Simulation summary

Task: estimate the MACE-MPA-0 (machine-learned potential) result for MoSb (molybdenum antimonide) in No. 187 (remark: without LO-TO splitting).
Answer: maximum zone-center phonon frequency (no LO-TO splitting) 214 cm⁻¹

Task: estimate the LAK result for Li2HfVO4 (lithium hafnium vanadium oxide) in No. 123.
Answer: net magnetic moment μ 0.31 μB/atom

Q: What does DFT-PBEsol give for Sc2OSeTe in Cm (remark: doubtful: the cells may differ in a second way, such as a distortion that only some of them made, so their differences needn't come from the stated change)?
A: The density of states N(E) averaged over approximately EF ± 0.4 eV is 0.153 states/eV per atom and the configurational energy (R3m ordering taken as zero) is -27.95 meV per atom.

Q: What does DFT-r2SCAN give for SnGeO4 in No. 65?
A: The computed bandgap is 1.73 eV.

Task: estimate the DFT-PBEsol result for CdZnIn4O8 (cadmium zinc indium oxide) in No. 216.
Answer: lowest optical-branch frequency at the BZ center (negative for an imaginary mode) 76.79 cm⁻¹ and birefringence (ne − no) 0.000

Q: What does DFT (LDA) give for Cs3TaO8 in I-42m?
A: The formation enthalpy is -1.76 eV per atom.

Task: estimate the DFT-PBEsol result for AgAl in P-6m2.
Answer: lattice parameter a 2.932 angstrom, lattice parameter c 4.349 angstrom, theoretical density 6.916 g/cm³, average distance from each atom to its closest neighbor 2.756 angstrom, minimum first-shell distance around Ag 2.756 angstrom and longest Ag–X distance (X = first-shell neighbor) 2.932 angstrom

Q: What does DFT-PBEsol give for Cu2InAlO4 in P-3m1?
A: The lattice parameter a is 3.068 angstrom, the lattice parameter c is 11.51 angstrom, the theoretical density is 5.890 g/cm³, the average distance from each atom to its closest neighbor is 1.889 angstrom, the minimum first-shell distance around Al is 1.988 angstrom and the longest Al–X distance (X = first-shell neighbor) is 1.988 angstrom.